First-principles data

At the HSE06 level, the polar Pca2₁ phase of ZrO₂ with 12.5 cat.% Al and F on 6.25% of anion sites (no applied stress, one SQS realization with cell contents Zr₂₈Al₄O₆₀F₄) (remark: not checked against measurements; the polar phase is strongly distorted; a more distorted form of the stress-free polar phase is lower) shows a computed band gap (counting any defect levels) of 5.79 eV.

According to r²SCAN+rVV10, the reaction Ni* + F* + Sn(acac)2(g) → Ni(acac)* + SnF(acac)(g) at a top Ni atom (originally bonded to 5 F) on NiF2(110) (1.20 nm² cell) (remark: not checked against measurements) has a reaction energy of ligand uptake of -0.94 eV.

According to HSE06-D3(BJ)//r²SCAN+rVV10, the reaction Hf(NEtMe)4 → HfC12H32N4(H)* (in which the surface's O-H bond parts, with what it took from the surface in brackets; Hf(NEtMe)4 = tetrakis(ethylmethylamido)hafnium) at a full inhibitor layer of (dimethylamino)trimethylsilane (bound by SiMe3(NMe2) + H* → SiC3H9* + C2H7N; 2.5 per nm²) on amorphous HfO₂ with 6.7 OH per 100 Å² of surface (supercell area of 1.19 nm²) (remark: not checked against measurements; a product has no bond to the surface, and might desorb; one patch of a glass that a learned potential made) has an energy of the adsorbed products relative to the separated reactants of -0.65 eV.

According to r²SCAN ΔSCF on r²SCAN+rVV10 geometries, a surface O atom (bonded to Si, and to W of the adsorbate; 0.4 Å below the adsorbate-free surface's top heavy atom; one of 3 alike) beside the adsorbed product of the step O-H* + (O)2WF4* → (O)3WF3* + HF (earlier: WF6 binds at O-H and loses F as HF, then the grafted group loses F as HF to another O-H) on amorphous SiO2 with 4.1 OH per nm² (coverage 0.69 per nm²) (remark: its lab check passed, but had no case like this; one small patch, and a learned potential made the glass; the surface is metastable, as it has a lower form; the product may have lower forms) has an O 1s core ionization energy (relative to the vacuum level of the surface with no adsorbate, calibrated using one experimental peak) of 537.77 eV, an O 1s chemical shift referenced to the substrate's own O 1s line of -0.43 eV, an initial-state contribution to the O 1s core-level shift relative to the substrate peak of 0.39 eV and a relaxation contribution to the O 1s chemical shift with respect to the substrate peak of -0.82 eV.

According to LAK on r²SCAN geometries, an H atom (of a hydroxyl; nearest O at 1.004 and 1.64 Å; its O has Ga at 1.90 Å (which has 4 O), In at 2.12 Å (6 O)) at interstitial H (charge -1; as a hydroxyl; nearest metals Ga at 2.5 Å, In at 2.5 Å, Ga at 2.6 Å, Ga at 3.0 Å and Ga at 3.0 Å) in a-InGaZnO (In:Ga:Zn = 2:3:1) (remark: such values missed their lab check, which had only other elements; a learned potential made the glass; it may ionize in a larger cell; metals trap two of the electrons, and in HSE06 such forms are almost never as stable as charge +1) has a ²H quadrupole coupling constant C_Q of 0.177 MHz and an asymmetry parameter η of the electric field gradient tensor of 0.09.

According to r2SCAN, a Zn atom (bonded to 4 O; 3.23 Å from the defect) at an O vacancy holding one H (charge +1; as H on metal; the missing O was bonded to 1 In, 1 Ga and 1 Zn; nearest metals Ga at 1.8 Å, In at 2.1 Å, Zn at 2.4 Å, In at 3.2 Å and Zn at 3.3 Å) in amorphous In-Ga-Zn oxide (In:Ga:Zn = 4:2:3) (remark: such values missed their lab check; a learned potential made the glass) has a nuclear quadrupole coupling constant C_Q of ⁶⁷Zn of -21.5 MHz and an asymmetry parameter η of the electric field gradient tensor of 0.72.

According to transition-state theory on r²SCAN+rVV10, a lone ruthenium atom on rhodium (111) carrying 25% of a monolayer of iodine (remark: not checked against measurements; the adatom is metastable, as it's lower once it enters or rearranges the surface; functionals disagree on its spin; the slab's magnetism may be an artefact; the added element's arrangement is assumed; the prefactor is assumed, and may be tenfold off) has a rate constant k_hop(25 °C) per path, easiest direction of 2.9e+07 s⁻¹, a rate constant k_hop(100 °C) per path, easiest direction of 4.3e+08 s⁻¹, a rate constant k_hop(250 °C) per path, easiest direction of 1e+10 s⁻¹ and a rate constant k_hop(400 °C) per path, easiest direction of 6.1e+10 s⁻¹.

At the scalar-relativistic CCSD(T) level, an isolated pair of neutral Fe and Re atoms (lowest electronic state found, relative to the separate atoms) (remark: not checked against measurements) shows an E_int at R = 0.3 Å of 10660.6 eV and an E_int at R = 0.35 Å of 7059.9 eV.

According to transition-state theory on r²SCAN+rVV10, the etch step (*Si)(*SiH)2SiH + HBr(g) → (*Si)(*SiH)2SiBr + H2(g) (HBr replacing H) on Si(110), with one H on each top Si atom (1.25 nm² cell) (remark: this method missed its lab check on barriers) has a log10 of the reaction rate per free site in s⁻¹ from the gas phase at 1 Torr and 25 °C of -15.3, a log10 of the reaction rate per free site in s⁻¹ from the gas phase at 1 Torr and 250 °C of -7.3, a log10 of the reaction rate per free site in s⁻¹ from the gas phase at 1 Torr and 600 °C of -2.9 and a log10 of the rate constant in s⁻¹ for passage from the adsorbed state through the TS at 25 °C of -7.7.

According to ωB97M(2)//PBE0-D3(BJ), the gas-phase reaction cyclo[CH2CH2CH2CH2CH2CH2CH2CH2] → cyclo[CH2CH2CH2CH2CH2CH2CHCH] + H2 (remark: not checked against measurements) has a ΔH_rxn at 298 K of 122.3 kJ/mol.

According to ωB97M(2)//PBE0-D3(BJ), the gas-phase reaction Si(SiH3)F3 → SiF3 + SiH3 has a bond strength as the dissociation enthalpy at T = 298 K of 345.6 kJ/mol.

At the r²SCAN+rVV10//rev-vdW-DF2 level, dissociation of adsorbed CH₃C(C)CH₂ into CH₂C(C)CH₂* and H* on Al-terminated Al₃Ta(110) (remark: not checked against measurements) shows a reaction energy at infinite separation of the adsorbed species of 0.54 eV.

According to CCSD(T)//ωB97X-D3(BJ), gaseous PO2 (name: phosphorus dioxide) (remark: not checked against measurements) has a vertical ionization potential of 11.42 eV, an adiabatic ionization energy (AIE) of 10.69 eV, an electron affinity at the fixed neutral geometry of 3.05 eV, an EA_ad of 3.40 eV and an anion vertical electron detachment energy (VEDE) of 3.65 eV.

At the r²SCAN+rVV10 level, a CuInP₂S₆ monolayer (CuInP₂S₆-type) (at +2% biaxial strain, uniform polarization reversal at fixed lattice, starting with the dipole pointing up, s is the path length over all atoms) (remark: not checked against measurements) shows an electrostatic potential offset of the upper vacuum from the lower vacuum at path coordinate s = 0.36 Å of 0.44 V, an electrostatic potential offset of the upper vacuum from the lower vacuum at path coordinate s = 0.65 Å of 0.36 V, an electrostatic potential offset of the upper vacuum from the lower vacuum at path coordinate s = 1.05 Å of 0.22 V, an electrostatic potential offset of the upper vacuum from the lower vacuum at path coordinate s = 1.49 Å of 0.09 V, an electrostatic potential offset of the upper vacuum from the lower vacuum at path coordinate s = 1.74 Å of 0.03 V and an electrostatic potential offset of the upper vacuum from the lower vacuum at path coordinate s = 2.01 Å of 0.00 V.

At the r2SCAN level, Al (#225) (fully relaxed (110)[001] shear deformation) shows a ρv² of the slowest elastic wave under 17.5% shear strain of 13.8 GPa.

At the ωB97M-V//r²SCAN+rVV10 level, the reaction [CH3O3S]* + Ru(tmm)(CO)3 → [CH3O3S]Ru(tmm)(CO)2* + CO (Ru(tmm)(CO)3 = tricarbonyl(trimethylenemethane)ruthenium) at a full inhibitor layer of methanesulfonic acid (bound by MeSO3H + NH2* → CH3SO3* + NH3; 3.4 per nm²), less one molecule per cell, on amorphous Si3N4 with 4.3 NH2 and 4.3 NH per nm² (1.16 nm² cell) (remark: not checked against measurements; an unconfirmed saddle; its edge-sharing tetrahedra may be unusually reactive; one patch of a glass that a learned potential made; the slab has a lower form) shows a transition-state energy relative to the separated reactants of 1.08 eV and an ETS − EIS, with the adsorbed state as initial state (IS) of 1.79 eV.